{"compound": "MgYCuP2", "space_group": "P3m1", "method": "PET-OMat-S (machine-learned potential)", "C44 [GPa]": 38.27, "Poisson's ratio from the Hill-averaged bulk and shear moduli": 0.251, "longitudinal acoustic velocity (polycrystalline average) [km/s]": 5.390, "transverse acoustic velocity vT in polycrystalline form [km/s]": 3.107, "θD from the mean sound velocity [K]": 384.4}
{"compound": "ordered In0.6Ga0.4P", "space_group": "I-4m2", "method": "hybrid DFT (HSE06)", "computed Eg [eV]": 1.74}
{"compound": "GaMn2Ta", "space_group": "Fm-3m", "system": "neutral interstitial H, 32-atom cell, from the pure elements", "method": "DFT (r2SCAN)", "remark": "doubtful", "defect formation energy [eV]": 0.47}
{"compound": "(11-20)-oriented Ga2Cu2MgSr surface", "space_group": "P-3m1", "system": "8.5 Å film", "method": "optB88-vdW", "density of states within about 0.2 eV of the Fermi energy [states/eV per atom]": 0.399}
{"compound": "H2MnAsO5", "space_group": "C2/c", "system": "neutral interstitial Li, 36-atom cell, from the pure elements", "method": "DFT (r2SCAN)", "remark": "not the ground state; doubtful: it includes the strain energy of another functional's geometry", "defect formation energy [eV]": -2.41}
{"compound": "V3O7", "space_group": "Pmmn", "system": "N incorporated on the O sublattice (site 1 of 3), 1 in 28", "method": "HSE06+D3(BJ)", "computed E_LUMO − E_HOMO [eV]": 1.816, "total magnetization of the cell [μB]": 3, "highest spin moment of any atom [μB]": 1.010}
{"compound": "Zn4FeSc5", "space_group": "P4/mmm", "system": "Al incorporated on the Zn sublattice (next to 8 Sc and 6 Zn), 1 in 16", "method": "hybrid DFT (HSE06)", "ΔE_sub [eV]": -0.25}
{"compound": "(100)-oriented NiCoRu surface", "space_group": "C2/m", "system": "5.2 Å film", "method": "PBEsol+DMFT", "largest local d moment surviving at long times in the paramagnet [μB]": 1.155, "largest unscreened (instantaneous) d-shell local moment [μB]": 1.754, "mass enhancement m*/m": 2.622}
{"compound": "CuNb3", "space_group": "P4/nmm", "system": "neutral Cu vacancy, 32-atom cell", "method": "r2SCAN+SOC", "density of states within about 0.4 eV of the Fermi energy [states/eV per atom]": 0.885}
{"compound": "(001)-oriented In3Te surface", "space_group": "Pnma", "system": "9.7 Å film", "method": "hybrid DFT (HSE06)", "remark": "doubtful", "density of states within about 0.2 eV of the Fermi energy [states/eV per atom]": 0.360}
{"compound": "Li4OBrCl", "space_group": "Cmcm", "method": "LAK", "remark": "doubtful", "harmonic average of the effective mass of holes over crystal directions [m_e]": 4.100}
{"compound": "HgZn2S3", "system": "(11-20) film, about 8 Å thick (on the ordered crystal's own axes), with Te for the outermost S", "method": "DFT (r2SCAN)", "ionisation energy [eV]": 5.78}
{"compound": "Ta3Te2Se4", "space_group": "Cm", "method": "HSE12", "density of states within about 0.4 eV of the Fermi energy [states/eV per atom]": 0.250}
{"compound": "Rb2AgTaS4", "space_group": "Fddd", "system": "(010) surface, 16.9 Å film", "method": "DFT (LDA)", "ionisation energy [eV]": 4.81}
{"compound": "CaAl2Te4", "system": "(100) film, about 12 Å thick (on the ordered crystal's own axes)", "method": "DFT-PBEsol", "electron affinity χ [eV]": 3.92}
{"compound": "VP2O7", "space_group": "C2/c", "system": "Fe incorporated on the vanadium sublattice, 1 in 4", "method": "r2SCANh", "computed E_LUMO − E_HOMO [eV]": 0.931, "total magnetization of the cell [μB]": 7, "highest spin moment of any atom [μB]": 3.914}
{"compound": "(101)-oriented Ga4Co5Cr surface", "space_group": "P4/mmm", "system": "8.3 Å film", "method": "DFT-PBEsol", "density of states within about 0.2 eV of the Fermi energy [states/eV per atom]": 0.835, "spin polarisation in the vicinity of the Fermi level [%]": 16.97, "highest spin moment of any atom [μB]": 1.319}
{"compound": "GaPdRuZr", "space_group": "I-4m2", "method": "DFT-PBEsol", "incompressibility [GPa]": 190}
{"compound": "(110)-oriented SnNbTiHf surface", "space_group": "P4mm", "system": "4.9 Å film", "method": "hybrid DFT (HSE06)", "density of states within about 0.2 eV of the Fermi energy [states/eV per atom]": 0.616}
{"compound": "(100)-oriented AgMgBa surface", "space_group": "P4/nmm", "system": "11.7 Å film", "method": "HSE12s", "remark": "doubtful", "density of states within about 0.2 eV of the Fermi energy [states/eV per atom]": 0.660}
{"compound": "Zr2AgIn", "space_group": "I4/mmm", "system": "Mg substituting for In, 1 in 8", "method": "r2SCAN+rVV10", "density of states within about 0.4 eV of the Fermi energy [states/eV per atom]": 0.914}
{"compound": "Al4Mo", "space_group": "Cm", "method": "r2SCAN+D3(BJ)", "density of states within about 0.4 eV of the Fermi energy [states/eV per atom]": 0.335}
{"compound": "ZrCo2P2", "system": "(100) film, about 7 Å thick (on the ordered crystal's own axes)", "method": "DFT-PBEsol", "density of states within about 0.2 eV of the Fermi energy [states/eV per atom]": 0.796, "highest spin moment of any atom [μB]": 0.000}
{"compound": "GaRuMg", "system": "slab cut parallel to the (100) plane, about 10 Å thick (on the ordered crystal's own axes)", "method": "HISS", "computed Eg [eV]": 0.00}